Calculated properties

Calculations on RbNa2TaSe4 [I-42m] with LC-ωPBE+SOC yield a calculated minimum direct energy gap of 7.580 eV. With vdW-DF-cx, we obtain for cubic ZrRu2Si [Fm-3m, no. 225] (ε_[001] = -3%, uniaxial) an energy relative to the unstrained structure of 15.24 meV per atom and a longitudinal stress in uniaxial tension (+) or compression (−) of -11.24 GPa. Calculations on Ti2V3Ni [R-3m] with MACE-MPA-0 (machine-learned potential) yield an atomic volume of 14.3 A^3/atom. Calculations on hexagonal BaNiZn [P63/mmc, no. 194] with DFT (PBEsol) yield a formation energy from the elements of -0.07 eV atom⁻¹. Calculations on orthorhombic ScIn2AlN4 [Cmmm, no. 65] with r2SCAN meta-GGA (remark: without LO-TO splitting) yield an ω_max(Γ) of 668 cm^-1. Calculations on cubic NiZrF6 [Fm-3m, no. 225] ((001) in-plane biaxial strain of +0.75%) with AM05 yield an atomic volume of 16.2 A^3/atom. Calculations on monoclinic Y6AlCr2N3 [C2/m, no. 12] with PET-OMat-S (machine-learned potential) (remark: not the ground state) yield a polycrystalline transverse sound velocity of 2.829 km/s and a Debye temperature from elastic constants of 345.3 K. With TM, we obtain for orthorhombic WMoRu3Ir3 [Amm2, no. 38] a formation energy from the elements of -0.27 eV atom⁻¹. With DFT-LDA, we obtain for tetragonal Cu2CdSnTe4 [I-42m, no. 121] an atomic volume of 28.3 A^3/atom. Calculations on orthorhombic Cu2PtAl3 [Cmmm, no. 65] with PET-OMat-S (machine-learned potential) yield a G_Hill of 39.68 GPa, a Young's modulus (Voigt–Reuss–Hill average) of 108.2 GPa, a Poisson's ratio (Hill) of 0.364, a longitudinal acoustic velocity (polycrystalline average) of 4.808 km/s, a polycrystalline transverse sound velocity of 2.224 km/s and a Debye temperature from elastic constants of 310.2 K. Calculations on ZnY3N [Pm-3m] with HSEsol yield a K0 of 90 GPa. With DFT-LDA, we obtain for CsRbHfBr4I2 [Cm] an orientationally averaged electronic relative permittivity εr,∞ of 3.661 and a static refractive index n(0) averaged over directions of 1.913. With OFR2, we obtain for cubic FeNi7 [Fm-3m, no. 225] an electronic density of states near the Fermi level (within about 0.2 eV) of 1.077 states/eV per atom, a spin polarization near the Fermi level of -71.87 % and a largest local magnetic moment (spin contribution) of 2.914 Bohr magnetons. Calculations on Pt4Pd6LiCu [I4/mmm] with vdW-DF2 yield an electronic density of states near the Fermi level (within about 0.4 eV) of 1.464 states/eV per atom and an enthalpy of mixing ΔH_mix from the P4/mmm end members Pt2Pd3Cu and Pt2Pd3Li of -8.728 meV per atom. With HSE12s+SOC, we obtain for Cs2Al2P2S [C2/m] (+2% biaxial strain in the (001) plane) a wavenumber of the lowest-lying optical phonon at the Brillouin zone centre (negative if imaginary) of 49.95 cm^-1. With LAK, we obtain for ZrNbCN [P4/mmm] an electronic density of states near the Fermi level (within about 0.2 eV) of 0.382 states/eV per atom and a Fermi velocity averaged over the Fermi surface of 7.493 10⁵ m/s. Calculations on hexagonal CaBi [P63/mmc, no. 194] ((0001) in-plane biaxial strain of -1.6%) with DFT (PBEsol) yield a calculated electronic band gap of 0.00 eV. With r2SCAN meta-GGA, we obtain for Ti2AlC MAX phase [P63/mmc] a resistivity ρ at 300 K of 11.2 uOhm cm. As measured, it has a resistivity of 36 μΩ cm (211 MAX phase, 300 K). Calculations on trigonal Zr3C2 [P-3m1, no. 164] ((11-20) in-plane biaxial strain of -0.75%) with DFT (PBEsol) (remark: without LO-TO splitting) yield an ω_max(Γ) of 580 cm^-1. Calculations on La3Sb2S [P-3m1] with DFT-LDA yield an atomic volume of 29.7 A^3/atom. With r2SCAN meta-GGA, we obtain for monoclinic VPb2Br6 [C2/m, no. 12] a hole effective mass (harmonic mean over directions) of 1.800 m_e and a largest local magnetic moment (spin contribution) of 2.649 Bohr magnetons. Calculations on trigonal MgBeZn4S6 [P3m1, no. 156] with PBEsol+U yield an atomic volume of 18.3 A^3/atom. Calculations on orthorhombic Cu2SOH2 [Pmn21, no. 31] with B3LYP yield a calculated electronic band gap of 2.91 eV. Calculations on tetragonal RhNiSi2 [P4mm, no. 99] with DFT (PBEsol) yield a basal-plane resistivity scaling figure of merit (ρ0λ) of 14.09 10⁻¹⁶ Ω m² and a (ρλ)_c of 11.97 10⁻¹⁶ Ω m². Calculations on cubic TaVMoIr [F-43m, no. 216] with PET-OMat-S (machine-learned potential) (remark: without LO-TO splitting) yield an ω_max(Γ) of 218 cm^-1. With HSE06+D3(BJ), we obtain for WHf3S8 [P-6m2] a calculated electronic band gap of 0.00 eV. With HISS, we obtain for tetragonal zirconium chloride (ZrCl4) [I-42m, no. 121] (4 GPa) a calculated minimum direct energy gap of 6.058 eV. With PET-OMAD-S (machine-learned potential), we obtain for GaAl2B2N5 [Imm2] (at 8 GPa) an atomic volume of 8.4 A^3/atom. Calculations on HfScCu [P4/mmm] with PET-OMat-S (machine-learned potential) yield a K0 of 88 GPa. With PET-OMAD-S (machine-learned potential), we obtain for SrLaAu2P2 [P-3m1] (-1.2% uniaxial strain along [11-20]) an energy relative to the unstrained structure of 1.224 meV per atom and a longitudinal stress in uniaxial tension (+) or compression (−) of -1.462 GPa. Calculations on monoclinic SnMoSe4 [Cm, no. 8] with HISS+SOC yield a calculated electronic band gap of 0.00 eV. With DFT-LDA, we obtain for zirconium sulfocarbide MAX phase [P63/mmc, no. 194] ((10-10) in-plane biaxial strain of +3%) an electronic density of states near the Fermi level (within about 0.2 eV) of 0.209 states/eV per atom.